First-principles data

Compound & Symmetry & Functional & Result \\
\hline
rhombohedral ScIn2Se4 & R-3m, rhombohedral & r2SCAN+rVV10 & mean Bader charge (Sc) 1.73 e; mean Bader charge (In) 1.03 e; mean Bader charge (Se) -0.95 e \\
orthorhombic RbLuCdSe3 & Cmcm, orthorhombic & r2SCAN+rVV10 & mean Bader charge (Rb) 0.82 e; mean Bader charge (Lu) 1.93 e; mean Bader charge (Cd) 0.64 e; mean Bader charge (Se) -1.13 e \\